Calculated properties

When a complex of a zirconium-on-aluminum substitution and an aluminum monovacancy in AlN (aluminum nitride) (charge -1, spin 1/2, about C1 symmetry, nucleus: Al with 4 N at 1.86 to 1.89 Å, 1.89 Å from the atom with the most spin) is calculated with HSE06 (remark: the isotropic part lacks core polarization), the principal ²⁷Al hyperfine coupling of smallest magnitude is -23.3 MHz, the intermediate-magnitude principal component of A(²⁷Al) is -26.8 MHz and the ²⁷Al principal hyperfine constant Aii (largest in magnitude) is -27.3 MHz.